Calculated properties

We ran r2SCAN+rVV10//rev-vdW-DF2 on the reaction MoCp(CO)2(NO)* → Mo(CO)2(NO)* + (Cp)* on Mo(110) precovered with 1.1 (Cp) per nm² (1.75 nm² cell) (remark: the same calculation in rev-vdW-DF2 missed its lab check on clean surfaces' barriers; DFT didn't follow the whole path; the clean surface's value is doubtful) and found that its energy of the transition state less that on the clean surface, both relative to the gas is -0.20 eV.